| Compound | Case | Theory | Remark | gas-phase electronic energy component of the Gibbs free energy of activation at 25 °C [kJ mol⁻¹] | Implicit-solvent correction to the activation free energy at 25 °C [kJ mol⁻¹] | ΔZPVE term in ΔG‡ (25 °C) [kJ mol⁻¹] | Thermal enthalpy term ΔH‡_therm of the Gibbs energy of activation at 25 °C [kJ mol⁻¹] | Entropy term (-TΔS) of the free energy barrier at 25 °C [kJ mol⁻¹] |
|---|---|---|---|---|---|---|---|---|
| breaking of the Si-N bond by HF2⁻(aq) in SiN_x modeled as the cluster SiF3-N(SiH3)2 | associative pathway, 6 additional explicit waters, etchant concentration 1 mol/L | ωB97M-V/SMD//B3LYP-D4 | this method missed its lab check; rough, as its top isn't a saddle; ωB97M-V's Si-N barriers are far below those from measured etch rates | -9.3 | -4.0 | -0.3 | 3.7 | 48.1 |
| the aqueous cleavage of the Al-N bond of Al(OH)2(H2O)-NHAl(OH)2(H2O) (a cluster model of AlN) by H2SO4 | 3 further explicit waters, etchant at 1 mol/L, its parts already together, a path on which the metal first binds the new group | ωB97M-V/SMD//B3LYP-D4 | this method missed its lab check; the metal has fewer neighbors than in many solids, so may react far more easily than its film; the metal may hold too few waters; ωB97M-V's barriers on metals are below measured ones; forms with a further bridge, which can be much lower, were left out | 136.1 | -38.9 | -19.2 | 0.2 | -1.8 |